Calculated properties

When CdIn2 (I4/mmm) is calculated with PBEsol, the mass per unit volume is 7.683 g/cm^3, the average nearest-neighbor distance ⟨d_NN⟩ is 3.163 angstrom, the a-axis lattice constant is 3.781 angstrom, the cell length c is 10.34 angstrom and the average of the 10 shortest interatomic distances from the In site is 3.239 angstrom.
We ran r²SCAN+rVV10 on Zr2BiKO6 (I-42m) and found that its cell volume per atom is 13.6 Å3/atom.
When CdSc2S4 (I-42d) is calculated with PBE, the cell volume per atom is 21.3 Å3/atom.
When Li3LaPBi (P3m1) is calculated with r2SCAN, the directionally averaged hole effective mass (harmonic mean) is 0.279 m_0.